First-principles data

* monoclinic BeI12Y6 (No. 6): HSE computed VBM–CBM gap 0.34 eV
* triclinic Mo10PbRe2S10Se6Th (No. 2): HSE computed VBM–CBM gap 1.48 eV
* tetragonal CsCuTe2Zn (No. 119): HSE computed VBM–CBM gap 1.71 eV
* orthorhombic Er2S5Sn (No. 44): HSE (remark: 4f levels left out) computed VBM–CBM gap 2.53 eV
* orthorhombic CuGe2P3 (No. 44): HSE computed VBM–CBM gap 0.36 eV [expt.: CuGe2P3 (phase not stated): band gap = 0.9 eV (298 K)]
* tetragonal HMg2Pt (No. 140): r²SCAN computed VBM–CBM gap 0.00 eV
* orthorhombic CuGaS2 (No. 33): TASK computed VBM–CBM gap 2.04 eV [expt.: CuGaS2 (phase not stated): band gap = 2.4 eV (direct)]
* tetragonal AgCu3O4 (No. 84): r²SCAN+U computed VBM–CBM gap 0.33 eV
* monoclinic As4Hg3O8 (No. 14): r²SCAN+rVV10 computed VBM–CBM gap 2.54 eV
* cubic AgBa2P (No. 225): HSE computed VBM–CBM gap 0.61 eV
* trigonal Al2CGa (No. 164): r²SCAN computed VBM–CBM gap 0.00 eV
* YAlB4 (Pbam): r²SCAN+rVV10 computed VBM–CBM gap 0.00 eV
* tetragonal BaHfTe4Tl2 (No. 121): HSEsol computed VBM–CBM gap 1.73 eV
* Cs5SnBi2P (Pnma): HSE computed VBM–CBM gap 0.88 eV
* ZnSi2PN5 (P21): HSE computed VBM–CBM gap 4.54 eV
* rhombohedral BiNiO21Pb6Si6Tl (No. 155): r²SCAN computed VBM–CBM gap 2.15 eV